| Compound | Case | Method | Remark | Result |
|---|---|---|---|---|
| Si3N4 (amorphous, surface F: 4.3 nm⁻², surface NH: 4.3 nm⁻²) | etch step (*N)2(*NH)SiF + CHF3(g) → (*N)2SiF2 + *NH(CHF2) (CHF3 breaking the Si-N back bond (to *NH)), at the Si that starts bonded to F at 1.59, N at 1.69, N at 1.80 and N at 1.84 Å, whose 1.69 Å bond breaks, 1.16 nm² cell | r2SCAN+rVV10 | not checked against measurements; one patch of a glass that a learned potential made; one site of one small amorphous model; the surface is metastable, as it has a lower form | adsorption energy before reaction (negative if bound) -0.36 eV |
| dissociative electron ionisation of isolated Co(SiCl3)(CO) (products: Co(CO), SiCl3⁺, 2 e⁻) | - | CCSD(T)//ωB97X-D3(BJ) | not checked against measurements | thermochemical threshold energy at 0 K 10.83 eV |